First-principles data

Q: What does r2SCAN give for the (121) surface of Pr3Cu4Sn4 (space group Immm, No. 71)?
A: The work function is 3.73 eV.